{"formula": "Mg₂In", "sg": "P-62m", "xc": "PBEsol+D3", "remark": "doubtful", "density of states within about 0.2 eV of the Fermi energy [states/eV per atom]": 0.338}
{"formula": "HfNbF₆", "sg": "Fm-3m", "xc": "LAK", "remark": "doubtful: a missing or small moment may come from starting with too little spin, or none", "density of states within about 0.2 eV of the Fermi energy [states/eV per atom]": 1.393}
{"formula": "MgPt₂Al", "sg": "I4/mmm", "case": "at the lattice parameters of MgPt₂In", "xc": "DFT-PBEsol", "density of states within about 0.2 eV of the Fermi energy [states/eV per atom]": 0.234, "⟨vF⟩ [10⁵ m/s]": 10.51}
{"formula": "VCu", "sg": "P4/mmm", "xc": "MS2", "remark": "doubtful: it relaxed to a cell whose proportions differ from the given one's by over 8%", "density of states within about 0.2 eV of the Fermi energy [states/eV per atom]": 1.123, "⟨vF⟩ [10⁵ m/s]": 3.669}
{"formula": "cubic barium ruthenate", "xc": "OFR2", "remark": "doubtful", "density of states within about 0.2 eV of the Fermi energy [states/eV per atom]": 0.428, "largest local magnetic moment (spin contribution) [Bohr magnetons]": 1.277}
{"formula": "SrPd₂Au₄", "sg": "I4/mmm", "xc": "hybrid DFT (HSE06)", "density of states within about 0.2 eV of the Fermi energy [states/eV per atom]": 0.242}
{"formula": "Y₂PtAu", "sg": "P4/mmm", "case": "at the lattice parameters of Ca₂PtAu", "xc": "DFT-PBEsol", "remark": "doubtful", "density of states within about 0.2 eV of the Fermi energy [states/eV per atom]": 0.729, "⟨vF⟩ [10⁵ m/s]": 5.215}
{"formula": "VN₂S₆", "sg": "R3", "xc": "DFT (LDA)", "remark": "doubtful: this method may have relaxed the cell to another structure than the given one", "density of states within about 0.2 eV of the Fermi energy [states/eV per atom]": 0.392}
{"formula": "Ca₂IrNi", "sg": "R3m", "xc": "rVV10", "density of states within about 0.2 eV of the Fermi energy [states/eV per atom]": 1.153, "⟨vF⟩ [10⁵ m/s]": 2.064, "spin polarisation in the vicinity of the Fermi level [%]": -18.22, "largest local magnetic moment (spin contribution) [Bohr magnetons]": 0.107}
{"formula": "BaCu4As2", "sg": "Cmmm", "case": "at 10 GPa", "xc": "hybrid DFT (HSE06)", "density of states within about 0.2 eV of the Fermi energy [states/eV per atom]": 0.256}
{"formula": "YZrInAl", "sg": "P4mm", "xc": "DFT (LDA)", "density of states within about 0.2 eV of the Fermi energy [states/eV per atom]": 0.742, "⟨vF⟩ [10⁵ m/s]": 3.308}
{"formula": "ReSeTe", "sg": "Pm", "xc": "r²SCAN+D3(BJ)", "density of states within about 0.2 eV of the Fermi energy [states/eV per atom]": 0.253}
{"formula": "NiCo₅", "sg": "P2/m", "case": "at the lattice parameters of NiCu₅", "xc": "HISS", "remark": "doubtful: the cell isn't fully relaxed", "density of states within about 0.2 eV of the Fermi energy [states/eV per atom]": 0.190, "spin polarisation in the vicinity of the Fermi level [%]": -2.23, "largest local magnetic moment (spin contribution) [Bohr magnetons]": 2.277}
{"formula": "ZrAl2Ga", "sg": "P4/mmm", "xc": "hybrid DFT (HSE06)", "density of states within about 0.2 eV of the Fermi energy [states/eV per atom]": 0.412, "⟨vF⟩ [10⁵ m/s]": 7.656}
{"formula": "ScY2P", "sg": "R-3m", "xc": "hybrid DFT (HSE06)", "density of states within about 0.2 eV of the Fermi energy [states/eV per atom]": 1.007, "⟨vF⟩ [10⁵ m/s]": 2.336}
{"formula": "LaScNi2Sn2", "sg": "P-3m1", "xc": "SOGGA", "density of states within about 0.2 eV of the Fermi energy [states/eV per atom]": 0.489}
{"formula": "Cd3Sn2SeTe4", "sg": "I4mm", "xc": "r²SCAN+SOC", "density of states within about 0.2 eV of the Fermi energy [states/eV per atom]": 0.157}
{"formula": "Y2CuAl3", "sg": "Cm", "xc": "DFT (LDA)", "density of states within about 0.2 eV of the Fermi energy [states/eV per atom]": 0.678}
{"formula": "NbCoNiAl", "sg": "F-43m", "case": "+2% uniaxial strain along [111]", "xc": "WC", "density of states within about 0.2 eV of the Fermi energy [states/eV per atom]": 1.034, "⟨vF⟩ [10⁵ m/s]": 2.087, "spin polarisation in the vicinity of the Fermi level [%]": -21.43, "largest local magnetic moment (spin contribution) [Bohr magnetons]": 0.478}
{"formula": "PdNiSi₂", "sg": "P4/mmm", "case": "at the lattice parameters of PdNiGa₂", "xc": "DFT (LDA)", "density of states within about 0.2 eV of the Fermi energy [states/eV per atom]": 0.418, "⟨vF⟩ [10⁵ m/s]": 6.461}
{"formula": "CaLa₂Zn", "sg": "P4/mmm", "case": "+1.6% (100) biaxial strain, out-of-plane dimension fixed", "xc": "MS-PBEl", "density of states within about 0.2 eV of the Fermi energy [states/eV per atom]": 1.070, "⟨vF⟩ [10⁵ m/s]": 2.499, "E_strained − E_unstrained [meV per atom]": 2.550, "direction-averaged in-plane stress σip (positive for tension) [GPa]": 0.822}
{"formula": "Mn₃BiI₃", "sg": "Pm", "case": "at the lattice parameters of Zn₃BiI₃", "xc": "DFT (r2SCAN)", "density of states within about 0.2 eV of the Fermi energy [states/eV per atom]": 0.310, "spin polarisation in the vicinity of the Fermi level [%]": -80.35, "largest local magnetic moment (spin contribution) [Bohr magnetons]": 4.594}
{"formula": "Gd₃ScO", "sg": "Pm-3m", "case": "at 6 GPa", "xc": "PBEsol+SOC", "remark": "not the ground state", "density of states within about 0.2 eV of the Fermi energy [states/eV per atom]": 0.901, "largest local magnetic moment (spin contribution) [Bohr magnetons]": 6.800, "highest atom-resolved orbital moment mL in absolute value [Bohr magnetons]": 0.046}
{"formula": "Y3AsS2", "sg": "P-3m1", "xc": "LDA+SOC", "density of states within about 0.2 eV of the Fermi energy [states/eV per atom]": 0.388}
{"formula": "TiCu₂Zn", "sg": "F-43m", "xc": "HISS", "density of states within about 0.2 eV of the Fermi energy [states/eV per atom]": 0.315, "⟨vF⟩ [10⁵ m/s]": 5.507}
{"formula": "TiIrGe", "sg": "P-6m2", "xc": "DFT-PBEsol", "density of states within about 0.2 eV of the Fermi energy [states/eV per atom]": 0.651, "⟨vF⟩ [10⁵ m/s]": 4.318, "polycrystalline shear modulus in the Voigt-Reuss-Hill approximation [GPa]": 84.31, "aggregate Young's modulus Y (VRH) [GPa]": 223.4, "elastic tensor component C11 [GPa]": 389.9, "elastic tensor component C12 [GPa]": 236.7}
{"formula": "ordered Ga₀.₅In₀.₅Se", "sg": "R3m", "xc": "DFT (r2SCAN)", "density of states within about 0.2 eV of the Fermi energy [states/eV per atom]": 0.055}
{"formula": "Y2AlSi2", "sg": "Immm", "case": "-1% biaxial strain in the (001) plane", "xc": "DFT (LDA)", "density of states within about 0.2 eV of the Fermi energy [states/eV per atom]": 0.481, "E_strained − E_unstrained [meV per atom]": 2.321, "direction-averaged in-plane stress σip (positive for tension) [GPa]": -1.982}
{"formula": "Zr₂TaVN₄", "sg": "P3m1", "xc": "TPSS", "remark": "doubtful: the average over energy may be far from the value at the Fermi level itself, and can even change the other way", "density of states within about 0.2 eV of the Fermi energy [states/eV per atom]": 0.430}
{"formula": "CaLa2PtN", "sg": "P4/mmm", "xc": "WC", "density of states within about 0.2 eV of the Fermi energy [states/eV per atom]": 0.882}
{"formula": "NiCo3", "sg": "Pm-3m", "xc": "DFT (LDA)", "density of states within about 0.2 eV of the Fermi energy [states/eV per atom]": 1.082, "⟨vF⟩ [10⁵ m/s]": 3.157, "spin polarisation in the vicinity of the Fermi level [%]": -66.63, "largest local magnetic moment (spin contribution) [Bohr magnetons]": 1.629}
{"formula": "Cu₂Co₂PtNi", "sg": "P4/mmm", "case": "biaxially strained by +1% in the (001) plane", "xc": "DFT (r2SCAN)", "density of states within about 0.2 eV of the Fermi energy [states/eV per atom]": 0.724, "spin polarisation in the vicinity of the Fermi level [%]": -52.91, "largest local magnetic moment (spin contribution) [Bohr magnetons]": 2.058, "E_strained − E_unstrained [meV per atom]": 1.768, "direction-averaged in-plane stress σip (positive for tension) [GPa]": 2.119}